Calculated properties

Cr_Hf in monoclinic HfO2 (spin state with total moment 2 μB for defect charge +2 and 1 μB for defect charge +1) was studied in HISS (remark: the same atoms are lower as another defect; the host itself traps this carrier about as well; this method missed its lab check), where its transition level above valence band (+2/+1) equals 0.83 eV and its transition level below conduction band (+2/+1) equals 5.75 eV.